First-principles data

Compound	Space group	Case	Theory	Remark	Result
reaction Al(N(CH3)2)(C2H5)2* → Al(N(CH3)2)(C2H5)* + C2H5* on Al-terminated Al3Ti(110)	-	-	RPBE//rev-vdW-DF2	this method puts whole depositions too far uphill	ΔE of reaction with adsorbates at infinite separation -0.35 eV
gaseous AlH2(CH2CHCH2)	-	10 Pa in 100 Pa of N2	unimolecular rate theory on ωB97M-V//PBE0-D3(BJ)	this method missed its lab check on main-group rates	log₁₀ of the overall single-step unimolecular decomposition rate (s⁻¹) at 100 °C -5.6; log₁₀ of the overall single-step unimolecular decomposition rate (s⁻¹) at 200 °C -1.7; log₁₀ of the overall single-step unimolecular decomposition rate (s⁻¹) at 300 °C 0.9; log₁₀ of the overall single-step unimolecular decomposition rate (s⁻¹) at 400 °C 2.7; temperature giving a total first-order rate constant of 0.01 s⁻¹ for one-step unimolecular decomposition 190 °C
8-formula-unit SrTiO3 perovskite supercell with 4 Ba substituted for Sr	-	one quasi-random cell, (001) film clamped to the lattice of SrMoO3, space group Cc, pseudocubic axes a ≤ b	DFT-LDA	not checked against measurements; for one orientation of the dopants; omits the quantum motion that keeps real SrTiO3 non-polar; includes local shifts around the defects	mean Ti polar displacement along the a axis 0.072 Å; mean Ti polar displacement along the b axis 0.072 Å; mean Ti polar displacement along the c axis 0.009 Å
bare Ru(0001)	-	reaction Ru(tmm)(CO)3 → C7H5O3Ru* + H* (by C-H scission; Ru(tmm)(CO)3 = tricarbonyl(trimethylenemethane)ruthenium) at a full inhibitor layer of methanethiol (bound by MeSH → CH3S* + ½ H2; 6.3 per nm²), 1.57 nm² cell	rev-vdW-DF2//r2SCAN+rVV10	not checked against measurements; an unconfirmed saddle; the inhibitors move aside, over an unknown barrier	apparent activation energy relative to the separated reactants 1.97 eV; surface reaction barrier starting from the adsorbed state 2.26 eV; inhibitor-induced shift in transition-state energy (inhibited minus uninhibited surface, each at its best site) 5.00 eV
amorphous InGaZnO4 cooled from the melt at 270 K/ps	-	In atom (with a share of the trapped electrons; neighbours O at 2.15, 2.25, 2.31 and 2.47 Å; nearest metal In at 3.02 Å; 2.59 Å from the defect) at interstitial H (charge -1; as a hydroxyl; nearest metals Zn at 2.3 Å, In at 2.5 Å, In at 2.6 Å, In at 2.7 Å and In at 2.9 Å)	r2SCAN meta-GGA	not checked against measurements; a learned potential made the glass; metals trap two of the electrons, and in HSE06 such forms are almost never as stable as charge +1; without the cell's charged background, about 0.2 eV higher per unit of positive charge; with the core hole its sign may differ	initial-state In 1s binding energy relative to the average for indium in the defect-free film 0.51 eV; initial-state contribution to the In 1s binding energy shift, referenced to the same atom with no defect present 0.03 eV
gas-phase negative ion formation via e⁻ + WF2Cl → WFCl + F⁻	-	-	CCSD(T)//ωB97X-D3(BJ)	not checked against measurements; a ground state's spin is unsure	minimum energy thermochemically required for the reaction at 0 K 2.12 eV
β-Si3N4(0001) with 6.0 × 10¹⁴ NH2/cm² and 6.0 × 10¹⁴ NH/cm²	-	etch step (*N)2TiF2 + HF(g) → (*N)TiF3 + *NH (HF breaking the Ti-N back bond; once the site has reacted with 1 HF; Ti in place of the reacting Si atom; the site also has a dative bond to *NH2), in-plane cell area of 1.50 nm²	RPBE//r2SCAN+rVV10	not checked against measurements; a lower adsorbed state, with the proton already passed, may exist	E_ads = E(surface + reactant) − E(surface) − E(reactant) -0.45 eV
2H-AlN	-	Ta_Al center, charge q = 0, 2S = 2, n_def = 1×10²⁰ cm⁻³, direction-averaged	HSE06 (partly with r2SCAN force constants) + T-matrix and Boltzmann transport	the same calculation in r2SCAN missed its lab check; leaves out scattering by the defect's spin or reorientation	reduction in lattice thermal conductivity at 300 K 69 %; increase in thermal resistivity at 300 K 6.6 m K/kW
gaseous RhMe	-	name: methylrhodium	binary-encounter-Bethe (BEB) theory on Hartree-Fock orbitals with an ωB97M-V threshold	not checked against measurements; Hartree-Fock's electronic state may differ from DFT's; a ground state's spin is unsure	total electron ionization cross section at 8 eV 0.0349 Å²; total electron ionization cross section at 10 eV 0.336 Å²; total electron ionization cross section at 12 eV 0.960 Å²; total electron ionization cross section at 15 eV 2.25 Å²; total electron ionization cross section at 20 eV 4.40 Å²; total electron ionization cross section at 30 eV 7.05 Å²
Ge-doped polar orthorhombic ZrO2 (Pca2₁) with Ge on 6.25% of cation sites	-	(111) film, -2% biaxial strain, one Zr30Ge2O64 SQS	r2SCAN+rVV10	-	average Born effective charge of Ge 4.46 e; average Born effective charge of Zr 5.36 e; average Born effective charge of O -2.65 e
quartz (SiO2)	P3_221	B_Si–S_O complex, C1-symmetric defect with net charge -1	HSE06 at r2SCAN's lattice	-	interatomic distance d_B–O from the defect B, averaged over 3 adjacent O atoms 1.437 Å
gaseous Ni(SiH2Cl)Cl(CO)3	-	-	ωB97X-D3(BJ)	a species has a lower, rearranged form	μ_tot 3.65 D